Computed values

| Compound | Space group | System | Theory | Remark | Result |
|---|---|---|---|---|---|
| CdInPSe | R3m | Y on Cd's site | r²SCAN+rVV10 with HSE06 band edges | - | (+/0) donor level above the valence band 1.35 eV; (+/0) donor level below the conduction band 0.01 eV |
| tetragonal B24CMg2 | P-4n2, No. 118 | (100) surface plane, top layer Mg2C, then 2 B, from the bulk band edges | r2SCAN | - | ionization potential (IP) 4.52 eV |
| orthorhombic BaFeSi | Cmcm, No. 63 | - | r²SCAN+rVV10 | - | monolayer thickness between outermost atomic centers 5.43 Å; interlayer spacing in the crystal 9.85 Å; shortest interatomic distance between layers 4.76 Å |
| alpha-pentalithium aluminate | - | Ho_Li defect, 8c position, (x, y, z) = (0.17, 0.62, 0.61) | r²SCAN with HSE06 band edges | further charges may be stable | N_unpaired (excluding 4f, q = +2) 0.00; N_unpaired (excluding 4f, q = +1) 1; N_unpaired (excluding 4f, q = 0) 0.00 |
| cubic ordered In0.25Al0.75As | P-43m, No. 215 | As_In defect | r²SCAN with HSE06 band edges | - | emission bandwidth at 300 K for electron capture by a center of charge +1 0.23 eV |
| monoclinic As2DyK3S8 | C2/c, No. 15 | (11-1) surface plane, top layer half a plane of K, then K and S | r²SCAN+rVV10 | - | specific surface energy 0.28 J/m2 |
| orthorhombic HfSiTe4 | Cmc21, No. 36 | - | r²SCAN+rVV10 | - | E_f -0.50 eV per atom |
| MgIrF6 | R-3 | (10-11) surface, ending in half a plane of Mg over F, from the bulk band edges | HSE06 | - | EA 6.73 eV |